First-principles data

HfF4 in P42/m, tetragonal, T = 600 K | r2SCAN meta-GGA | lattice thermal conductivity 3.0 W/(m K) | isotopically pure lattice thermal conductivity 3.0 W/(m K) | lattice thermal conductivity in 100 nm grains 2.7 W/(m K) | lattice thermal diffusivity 0.92 mm²/s | isochoric heat capacity 3.31 MJ/(m³ K) | heat capacity weighted anharmonic linewidth percent of frequency 5.5
Ba2LaInS5 in Cmc21, orthorhombic | r2SCAN and r2SCAN+rVV10 | static dielectric constant 14.3
Ba3Ti2O7 in I4/mmm, tetragonal, p-type conduction | HSE06 + SOC | Seebeck coefficient at 900 K (doping 1e+18 per cm³) 883 μV/K | Seebeck coefficient at 900 K (doping 1e+19 per cm³) 685 μV/K | Seebeck coefficient at 900 K (doping 1e+20 per cm³) 486 μV/K | Seebeck coefficient at 900 K (doping 1e+21 per cm³) 288 μV/K
MgMn4O8 in Pc, monoclinic | r2SCAN+U and HSE06 (remark: signs depend on the cell's orientation) | piezoelectric stress coefficient (e11) -0.04 C/m² | piezoelectric stress coefficient (e12) -0.22 C/m² | piezoelectric stress coefficient (e13) -0.05 C/m² | piezoelectric stress coefficient (e15) 0.13 C/m² | piezoelectric stress coefficient (e24) -0.14 C/m² | piezoelectric stress coefficient (e26) -0.02 C/m²